When the aqueous oxidation of the Si-C bond in Si(OH)F2-CH3, a cluster model of a low-k organosilicate, by H2O2 with F⁻ (stepwise oxidation by 1 molar preassociated etchant with 3 added explicit waters) is calculated with LC-ωPBE-D3(BJ)/SMD//B3LYP-D4 (remark: this method missed its lab check), the Gibbs energy of the reactant complex relative to the separated reactants (25 °C) is 10.7 kJ/mol, the Gibbs energy of the first transition state relative to the separated reactants (Si-O forms and H transfer, 25 °C) is 39.2 kJ/mol, the Gibbs energy of the intermediate relative to the separated reactants (adduct, 25 °C) is 33.5 kJ/mol, the Gibbs energy of the second transition state relative to the separated reactants (C-O forms, Si-C breaks, O-O breaks and H transfer, 25 °C) is 152.5 kJ/mol and the Gibbs energy of the product complex relative to the separated reactants (25 °C) is -329.9 kJ/mol.

When the NH3-assisted hydrolysis of the Si–Si bond in the silicon cluster model SiH2(OH)-SiH3 in aqueous solution (microsolvated by 3 extra waters, 1 mol/L etchant, associative route) is calculated with ωB97M-V/C-PCM//B3LYP-D4 (remark: this method missed its lab check), the Gibbs energy of the reactant complex relative to the separated reactants (25 °C) is 22.1 kJ/mol, the Gibbs energy of the first transition state relative to the separated reactants (Si-O forms and H transfer, 25 °C) is 49.5 kJ/mol, the Gibbs energy of the first intermediate relative to the separated reactants (adduct, 25 °C) is 45.0 kJ/mol, the Gibbs energy of the second transition state relative to the separated reactants (Si-Si breaks, 25 °C) is 52.6 kJ/mol, the Gibbs energy of the second intermediate relative to the separated reactants (with the bond broken and a new group on the center, 25 °C) is 29.1 kJ/mol and the Gibbs energy of the third transition state relative to the separated reactants (H transfer, 25 °C) is 35.1 kJ/mol.